At the PBEsol (partly with r2SCAN force constants) + T-matrix level, F on C's site in 4H-SiC (P63mc) (4H polytype, hexagonal (h) C site, neutral, 1 unpaired electron, F relaxed off the site) (remark: not checked against measurements; leaves out scattering by the defect's spin or reorientation; from a small supercell, whose images affect the defect strongly; rough, as an atom is too loosely held to be harmonic) shows a frequency of the lowest phonon-scattering resonance, sharp or broad, determined from scattering phase shifts of 3.5 THz.

According to PBEsol (partly with r2SCAN force constants) + T-matrix, boron substituting for magnesium in rock salt MgO (relaxed off-site B configuration, -1 charge state) (remark: not checked against measurements; the defect's scattering is probably a little low; a charged defect's resonance can depend on the cell's size) has a frequency of the lowest phonon-scattering resonance, sharp or broad, determined from scattering phase shifts of 4.8 THz.

At the r2SCAN + T-matrix level, W on Al's site in wurtzite AlN (P63mc) (charge +3) (remark: not checked against measurements; the defect's scattering is probably a little low; a charged defect's resonance can depend on the cell's size) shows a frequency of the lowest phonon-scattering resonance, sharp or broad, determined from scattering phase shifts of 3.5 THz.

According to r2SCAN + T-matrix, magnesium substituting for tin in rutile SnO2 (P4_2/mnm) (net charge: -1, unpaired electrons: 1) (remark: not checked against measurements; the defect's scattering is probably a little low; a charged defect's resonance can depend on the cell's size; leaves out scattering by the defect's spin or reorientation; the change in the bonds probably reaches beyond the atoms calculated; sensitive to a small gap between the defect's levels) has a frequency of the lowest phonon-scattering resonance, sharp or broad, determined from scattering phase shifts of 2.9 THz.

At the HSE06 (partly with r2SCAN force constants) + T-matrix level, a vacancy on B's site in cubic BAs (F-43m) (charge -3) (remark: not checked against measurements; from a small supercell, whose images affect the defect strongly; a lower structure may have been missed; this charge state may not be the stable one) shows a frequency of the lowest phonon-scattering resonance, sharp or broad, determined from scattering phase shifts of 5.1 THz.

According to HSE06 (partly with r2SCAN force constants) + T-matrix, hafnium substituting for gallium in hexagonal GaN (in the q = +1 charge state) (remark: not checked against measurements; the defect's scattering is probably a little low; a charged defect's resonance can depend on the cell's size; from a small supercell, whose images affect the defect strongly) has a frequency of the lowest phonon-scattering resonance, sharp or broad, determined from scattering phase shifts of 3.1 THz.

According to r2SCAN + T-matrix, Au on Ga's site in β-Ga2O3 (C2/m) (octahedral Ga site, charge +2) (remark: not checked against measurements; the defect's scattering is probably a little low; a charged defect's resonance can depend on the cell's size) has a frequency of the lowest phonon-scattering resonance, sharp or broad, determined from scattering phase shifts of 5.7 THz.

At the r2SCAN + T-matrix level, Mo on C's site in C (Fd-3m) (charge -1, 1 unpaired electron) (remark: not checked against measurements; leaves out scattering by the defect's spin or reorientation; rough, as its electronic state depends on the k-points; the force constants are rough) shows a frequency of the lowest phonon-scattering resonance, sharp or broad, determined from scattering phase shifts of 5.3 THz.